Task: estimate the DD-PBE0 on HSE06 geometries result for the (Fe_Ga + Li_Ga) complex in gallium nitride (GaN) (charge -1, spin 3, about Cs symmetry, nucleus: Ga with 4 N at 1.92 to 1.95 Å, 5.23 Å from the atom with the most spin) (remark: a state with opposed spins is lower; not HSE06's ground state; the isotropic part lacks core polarization).
Answer: isotropic ⁶⁹Ga hyperfine coupling a -15.5 MHz and axial ⁶⁹Ga hyperfine coupling b (A∥ = a + 2b) 0.47 MHz

Task: estimate the r2SCAN on HSE06 geometries result for the (Al_Ga + Zn_Ga) complex in β-gallium(III) oxide (charge 0, spin 1/2, on the Ga site with 4 O at a mean 1.84 Å and the Ga site with 6 O at a mean 2.00 Å, about C1 symmetry, nucleus: Ga with 4 O at 1.81 to 1.91 Å, 1.91 Å from the atom with the most spin) (remark: the isotropic part lacks core polarization; in a test radical the isotropic part was over 25% off the all-electron value).
Answer: isotropic ⁶⁹Ga hyperfine coupling a -65.0 MHz and axial ⁶⁹Ga hyperfine coupling b (A∥ = a + 2b) -1.34 MHz